First-principles data

crystal; symmetry; case; theory; remark; result; experimental value
Rb2SeO2F4; I4/mmm; -; r2SCAN+D3(BJ); -; formation energy from the elements -2.02 eV atom⁻¹; -
RhSrO₆I; #149; -; DFT (r2SCAN); -; calculated direct gap Eg,dir 2.327 eV; -
Sc₂SiTe; #166; +2% biaxial strain in the (10-10) plane; PET-OMat-S (machine-learned potential); without LO-TO splitting; highest optical phonon frequency at Γ 303 1/cm; -
B₆P₂AsSb₃; #156; -1.6% biaxial strain in the (10-10) plane; r2SCAN+rVV10; -; atomic volume 14.7 A^3/atom; -
Mg2Si; Fm-3m; +2% biaxial strain in the (001) plane; DFT-PBEsol; -; "strain energy 6.769 meV atom⁻¹; mean biaxial stress (tension positive) 2.492 GPa"; -
B2 NiAl; Pm-3m; +2.25% shear strain between [001] and [110]; HSEsol; -; "electronic DOS in a window of about ±0.2 eV centered on the Fermi energy 0.294 states/eV per atom; average vF 9.734 10⁵ m/s; strain energy 2.300 meV atom⁻¹; shear stress σs 2.866 GPa"; -
monoclinic zinc tungstate; -; -1% uniaxial strain along [010]; hybrid DFT (HSE06); -; "calculated direct gap Eg,dir 4.568 eV; strain energy 0.470 meV atom⁻¹; σ (uniaxial, tension positive) -1.388 GPa"; -
Ti₂HfSiC₄; #156; -; DFT-PBEsol; -; "elastic stiffness coefficient c33 207.9 GPa; elastic stiffness coefficient c44 49.72 GPa; νH 0.352; longitudinal acoustic velocity (polycrystalline average) 6.588 km/s; transverse elastic wave velocity in the polycrystal 3.149 km/s; Debye temperature derived from elastic moduli 450.9 K"; -
TlAgTe; #129; -; MACE-MPA-0 (machine-learned potential); -; Debye temperature derived from elastic moduli 80.82 K; -
Ag₂CuSc₂; #139; -; DFT-PBEsol; -; "electronic DOS in a window of about ±0.4 eV centered on the Fermi energy 0.697 states/eV per atom; Γ-point frequency of the computational cell's topmost phonon branch 242.8 1/cm"; -
ZnNi₄Yb; #216; on the lattice of YbNi4Au; hybrid DFT (HSE06); doubtful; magnetization M 0.29 μB per atom; -
gallium oxide (Ga₂O₃); #160; -; DFT (LDA); doubtful: it includes the strain energy of another functional's geometry; formation energy from the elements -2.08 eV atom⁻¹; Ga2O3 (C2/m): formation enthalpy = -1079 kJ/mol